compound; space group; system; functional; remark; result
clean Al(111); -; "reaction NH2* → NH* + H* (ligand's decomposition on a metal; following NH3 → NH2* + H), surface supercell of 1.10 nm²"; r²SCAN+rVV10; not checked against measurements; reaction energy -0.32 eV
β-Ga2O3; #12; Ti–Li complex (Ti_Ga–Li_Ga), charge +1, spin 1, on the Ga site with 4 O at a mean 1.84 Å and the Ga site with 6 O at a mean 2.00 Å, about C1 symmetry, nucleus: Ti with 6 O at 1.75 to 2.21 Å, part of the defect, 4.55 Å from the atom with the most spin; r²SCAN on HSE06 geometries; "not checked against measurements; the sign means little, as η is near 1"; quadrupole coupling eQVzz/h of ⁴⁷Ti 28.9 MHz
the reaction MoO2Cl2* → MoOCl2* + O* on Mo(321) precovered with 5.4 Si per nm²; -; 1.11 nm² cell; harmonic transition-state theory on rev-vdW-DF2; "this method missed its lab check on clean surfaces' barriers; it may split as it lands; may be too fast, as any rise to the separated fragments isn't counted"; "log10 of the forward rate constant in s⁻¹ (200 °C) 9.0; log10 of the forward rate constant in s⁻¹ (300 °C) 9.6; log10 of the forward rate constant in s⁻¹ (400 °C) 10.0"
GaAs; -; Os-for-Ga substitution (Os_Ga), total magnetic moment 0 μB for q = +1 and 1 μB for q = 0; r²SCAN; -; "mass-weighted displacement ΔQ between the charge states (+1/0) 2.33 amu^½ Å; largest displacement of an atom between the charge states (+1/0) 0.11 Å"
excess Ti atom in non-crystalline LaAlO3; -; defect charge +4, ensemble average over cells; r²SCAN+rVV10 on r²SCAN geometries; "not checked against measurements; a learned potential made the glass; a lower path may be missing"; barrier to migrate 10 Å from its lowest site 4.14 eV
Cu; Fm-3m; ordered alloy with Rh on 1 of 16 Cu sites, neutral Cu15Rh cell of symmetry Im-3m, in tension along [110], other stresses relaxed; r²SCAN; -; "volume change (at 1% tensile strain) 0.3 %; volume change (at 2.5% tensile strain) 0.7 %; volume change (at 5% tensile strain) 1.3 %; volume change (at 6.2% tensile strain) 1.4 %; volume change (at 7.5% tensile strain) 1.5 %; volume change (at 8.8% tensile strain) 1.6 %"
zinc-blende InP; F-43m; Si on In's site next to a vacancy of P, charge 0, Cs symmetry, local vibrational mode: the 4th highest of 6, in a phonon gap; r²SCAN; -; "share of the mode's kinetic energy (on a nearby In, the 3rd highest in share of 3 such) 0.04; angle of the motion from a ⟨111⟩ direction (for the defect's Si) 7 degrees"
reaction Hf(CH3O)(MeCp)2(NH2)* + H* → Hf(MeCp)2(NH2)* + CH3OH* on Hf/N-terminated HfN(100); -; -; rev-vdW-DF2; this method puts whole depositions too far uphill; reaction energy (each species adsorbed separately) 1.77 eV
a-SiO2/a-InGaZnO4 stack; -; "Si atom (bonded to 3 O at 1.61 to 1.65 Å and 1 S at 2.13 Å; bonded to the added S; 0.2 Å into the amorphous SiO2 from the interface) at an O vacancy with added S (charge 0; 0.7 Å into the amorphous InGaZnO4 from the interface) in a stack"; r²SCAN ΔSCF on HSE06 geometries; "atoms' shifts narrowly missed their lab check; one small model of the interface; the frozen core made Si's shifts 12% too large in test molecules"; core-level Si 2p binding-energy shift (relative to the same atom without the defect) -0.16 eV
gaseous Si(CH3)(OH)3; -; -; ωB97X-D3(BJ); -; dipole moment 1.45 D
gaseous NiCl2(SMe2); -; name: dichloro(dimethyl sulfide)nickel; G0W0@ωB97X-D3(BJ)//ωB97X-D3(BJ); not checked against measurements; "binding energy of occupied level 25 (counted from the highest, with levels of like energy grouped) 15.9 eV; binding energy of occupied level 26 (counted from the highest, with levels of like energy grouped) 15.9 eV; binding energy of occupied level 27 (counted from the highest, with levels of like energy grouped) 16.4 eV; binding energy of occupied level 28 (counted from the highest, with levels of like energy grouped) 16.6 eV; binding energy of occupied level 29 (counted from the highest, with levels of like energy grouped) 21.0 eV; binding energy of occupied level 30 (counted from the highest, with levels of like energy grouped) 23.8 eV"
clean Ni(111); -; ordered monolayer of the thiol C6H6S (R-SH → RS* + ½ H2, R = phenyl), grafting density 3.85 molecules/nm², 2 per simulation cell; rev-vdW-DF2; "this kind of calculation missed its lab check; a ring has leant over, and binds through its carbons"; monolayer thickness (from the uncoated surface's top atom to the molecules', not counting H) 4.7 Å
amorphous In-Ga-Zn oxide (In:Ga:Zn = 2:1:3); -; "O atom (bonded to 2 In and 2 Zn; 2.94 Å from the defect) at an O vacancy with one H 2.2 Å away (charge -1; as H on metal; the missing O was bonded to 1 Ga and 2 Zn; the metals nearest to the vacant site are In at 1.6 Å, In at 1.8 Å, Ga at 2.5 Å, Zn at 2.6 Å and Zn at 3.2 Å)"; r²SCAN; "such values missed their lab check; a learned potential made the glass; the structure isn't a minimum in HSE06; metals trap two of the electrons, and in HSE06 such forms are almost never as stable as charge +1; includes a lasting rearrangement of the glass"; "quadrupole coupling C_Q of ¹⁷O 2.00 MHz; field-gradient asymmetry η 0.70"
the reaction CH2OH* → HCHO* + H* on Ir(100); -; -; RPBE//rev-vdW-DF2; not checked against measurements; reaction energy (each species adsorbed separately) -0.15 eV
ZnO (wurtzite), Ca content 25% of cation sites; -; (0001) film, +2% biaxial strain, one Zn36Ca12O48 SQS, single-domain; PBEsol; the same calculation in r2SCAN+rVV10 missed its lab check; piezoelectric constant d33,f of a clamped film (along its normal) 16.09 pm/V
amorphous InGaZnO_x (In/Ga/Zn molar ratio 2/3/1); -; "O atom (of a hydroxyl; neighbours Ga at 2.02 Å (which has 5 O), Ga at 2.04 Å (6 O), Ga at 2.23 Å (5 O); H at 0.969 Å; 0.97 Å from the defect) at interstitial H (charge -1; as a hydroxyl; nearest metals Ga at 2.4 Å, Ga at 2.5 Å, In at 2.6 Å, Ga at 2.7 Å and In at 2.9 Å)"; LAK on r²SCAN geometries; "such values missed their lab check; a learned potential made the glass; it may ionize in a larger cell; metals trap two of the electrons, and in HSE06 such forms are almost never as stable as charge +1; the sign means little, as η is near 1"; "quadrupole coupling C_Q of ¹⁷O -6.96 MHz; field-gradient asymmetry η 0.82"